We ran PBEsol+U on Lu<sub>3</sub>O (lutetium oxide) (space group P6<sub>3</sub>22, hexagonal) and found that its DOS within ~0.2 eV of E<sub>F</sub> is 1.052 states/eV per atom.
We ran TPSS on Cr<sub>4</sub>AgHgSe<sub>8</sub> (chromium silver mercury selenide) (space group F-43m, cubic) and found that its theoretical bandgap energy is 0.0 eV.
When CuPdSn2S6 (space group Cm) is calculated with BEEF-vdW, the DOS within ~0.2 eV of E<sub>F</sub> is 0.228 states/eV per atom, the spin polarization ratio near the Fermi energy is -42.77 % and the maximum local spin moment is 0.247 μ_B.
We ran DFT (PBEsol) on intermetallic FeNi<sub>6</sub> (space group R-3m, rhombohedral) and found that its E<sub>f</sub> is 0.0 eV per atom.